DFT results

When Zn incorporated on the In sublattice (ZnIn) in In₄Ga₃AlSe₈ (space group No. 111) (1-in-8 replacement) is calculated with PBEsol, the density of states within about 0.4 eV of the Fermi level is 0.082 states/eV per atom.
We ran PBEsol on MgTaRuCo (space group No. 216) and found that its density of states within about 0.4 eV of the Fermi level is 0.311 states/eV per atom.
When ZrTa3W8 (space group P3m1) is calculated with r2SCAN, the density of states within about 0.4 eV of the Fermi level is 0.639 states/eV per atom and the energy of mixing from TaW2 and ZrW2 in the P63/mmc structure is -2.325 meV/atom.
When a neutral Se interstitial in NbMo3Se6Te2 (space group P3m1) (36-atom cell) is calculated with HSE06, the density of states within about 0.4 eV of the Fermi level is 0.199 states/eV per atom.